compound & system & theory & remark & result \\
\hline
gaseous InMe(OMe) & name: methoxo(methyl)indium & PBE0-D3(BJ)//ωB97X-D3(BJ) & not checked against measurements & vertical ionisation energy (VIE) 7.51 eV; ionization energy (adiabatic) 6.59 eV; E(neutral) − E(anion) with both at the neutral equilibrium geometry 1.26 eV; adiabatic EA 1.63 eV; vertical detachment energy of the anion 1.92 eV \\
gaseous NCl2Br & name: bromodichloroamine & B2GP-PLYP-D3(BJ)//ωB97X-D3(BJ) & - & vertical ionisation energy (VIE) 10.10 eV \\
gaseous ZrCl3(NHMe) & name: trichloro(methylamido)zirconium & PBE0-D3(BJ)//ωB97X-D3(BJ) & not checked against measurements & vertical ionisation energy (VIE) 9.55 eV; ionization energy (adiabatic) 8.88 eV; E(neutral) − E(anion) with both at the neutral equilibrium geometry 0.53 eV; adiabatic EA 0.99 eV; vertical detachment energy of the anion 1.57 eV \\
gaseous Si(OH)(OtBu) & name: (tert-butoxo)(hydroxo)silicon & r²SCAN-D4//ωB97X-D3(BJ) & not checked against measurements & vertical ionisation energy (VIE) 8.73 eV; ionization energy (adiabatic) 8.08 eV \\
gaseous H2CN & name: methaniminyl radical & PBE0-D3(BJ)//ωB97X-D3(BJ) & not checked against measurements & vertical ionisation energy (VIE) 10.74 eV; adiabatic ionization potential with rearrangement of the cation 7.59 eV; E(neutral) − E(anion) with both at the neutral equilibrium geometry 0.24 eV; vertical detachment energy of the anion 0.45 eV \\
gaseous Al(SiH3) & name: (silyl)aluminium & PBE0-D3(BJ)//ωB97X-D3(BJ) & not checked against measurements & vertical ionisation energy (VIE) 7.52 eV; ionization energy (adiabatic) 7.30 eV; E(neutral) − E(anion) with both at the neutral equilibrium geometry 0.73 eV; adiabatic EA 0.82 eV; vertical detachment energy of the anion 0.85 eV \\
gaseous AsO2Cl & name: chlorodioxoarsenic & r²SCAN-D4//ωB97X-D3(BJ) & not checked against measurements & vertical ionisation energy (VIE) 11.64 eV; ionization energy (adiabatic) 11.39 eV; E(neutral) − E(anion) with both at the neutral equilibrium geometry 1.40 eV; adiabatic EA 3.09 eV; vertical detachment energy of the anion 3.98 eV \\
gaseous OsOCl2 & name: dichlorooxoosmium & r²SCAN-D4//ωB97X-D3(BJ) & not checked against measurements & vertical ionisation energy (VIE) 8.91 eV; ionization energy (adiabatic) 8.82 eV; E(neutral) − E(anion) with both at the neutral equilibrium geometry 1.98 eV; adiabatic EA 2.30 eV; vertical detachment energy of the anion 2.42 eV \\
gaseous SnCl3(NSi2H6) & name: trichloro(disilylamido)tin & ωB97M-V//ωB97X-D3(BJ) & not checked against measurements & vertical ionisation energy (VIE) 10.06 eV; E(neutral) − E(anion) with both at the neutral equilibrium geometry 0.83 eV; adiabatic EA 2.29 eV; vertical detachment energy of the anion 3.77 eV \\
gaseous TiOF2 & name: difluorooxotitanium & B2GP-PLYP-D3(BJ)//ωB97X-D3(BJ) & not checked against measurements & vertical ionisation energy (VIE) 12.79 eV; ionization energy (adiabatic) 11.82 eV; E(neutral) − E(anion) with both at the neutral equilibrium geometry 1.39 eV; adiabatic EA 1.69 eV; vertical detachment energy of the anion 1.88 eV \\
gaseous CrO2Br & name: bromodioxochromium & B2GP-PLYP-D3(BJ)//ωB97X-D3(BJ) & not checked against measurements; the double hybrid and the other functionals disagree; spin-contaminated; an electronic state is unsure & vertical ionisation energy (VIE) 13.56 eV \\
gaseous YCp3 & name: tris(cyclopentadienyl)yttrium & PBE0-D3(BJ)//ωB97X-D3(BJ) & not checked against measurements & vertical ionisation energy (VIE) 6.92 eV; ionization energy (adiabatic) 6.82 eV; E(neutral) − E(anion) with both at the neutral equilibrium geometry 0.18 eV \\
gaseous Se(CF3)Cl & name: chloro(trifluoromethyl)selenium & r²SCAN-D4//ωB97X-D3(BJ) & not checked against measurements & vertical ionisation energy (VIE) 9.64 eV; ionization energy (adiabatic) 9.42 eV; E(neutral) − E(anion) with both at the neutral equilibrium geometry 0.75 eV; adiabatic EA 2.21 eV; vertical detachment energy of the anion 3.47 eV \\
gaseous NbEtCl4 & name: tetrachloro(ethyl)niobium & PBE0-D3(BJ)//ωB97X-D3(BJ) & not checked against measurements & vertical ionisation energy (VIE) 9.88 eV; ionization energy (adiabatic) 8.57 eV; E(neutral) − E(anion) with both at the neutral equilibrium geometry 2.30 eV; adiabatic EA 2.66 eV; vertical detachment energy of the anion 2.92 eV \\
gaseous Ca(OH)2 & name: dihydroxocalcium & r²SCAN-D4//ωB97X-D3(BJ) & not checked against measurements & vertical ionisation energy (VIE) 8.87 eV; ionization energy (adiabatic) 8.46 eV; adiabatic EA 0.39 eV; vertical detachment energy of the anion 0.50 eV \\
gaseous NbCl4(SMe) & name: tetrachloro(methanethiolato)niobium & r²SCAN-D4//ωB97X-D3(BJ) & not checked against measurements & vertical ionisation energy (VIE) 9.49 eV; ionization energy (adiabatic) 8.70 eV; E(neutral) − E(anion) with both at the neutral equilibrium geometry 2.41 eV; adiabatic EA 2.85 eV; vertical detachment energy of the anion 2.96 eV \\